Simulation summary

Calculations on Mo(acac)3 on Mo(110) with 9.1 preadsorbed O atoms per nm² (1.75 nm² cell, acac: acetylacetonate) with rev-vdW-DF2 yield a nearest-neighbour distance from adsorbate Mo to surface Mo of 2.63 angstrom, a shortest adsorbate-to-substrate O–Mo bond distance of 2.11 angstrom, a shortest adsorbate-to-substrate C–Mo bond distance of 2.38 angstrom, a d<sub>max</sub>(C-C) within the adsorbate of 1.52 angstrom, a longest Mo-O bond length in the adsorbate of 2.13 angstrom and a longest C-O bond length in the adsorbate of 1.41 angstrom.